First-principles data

crystal & case & functional & remark & Hf 4f7/2 core ionization energy (relative to the vacuum level of the surface with no adsorbate, calibrated using one experimental peak) [eV] \\
\hline
fluorinated monoclinic HfO2(-111), with 18.3 F per nm² & surface Hf atom (bonded to 4 F and 4 O; 2.2 Å below the adsorbate-free surface's top heavy atom; one of 2 alike) beside intact adsorbed benzotriazole, coverage 0.76 per nm² & PBEsol ΔSCF on r2SCAN+rVV10 geometries & its lab check passed, but had no case like this; the surface is metastable, as it has a lower form; its calibration, in a metal, may not carry over; a bond of the surface opens; less sure for a transition metal in a compound & 24.14 \\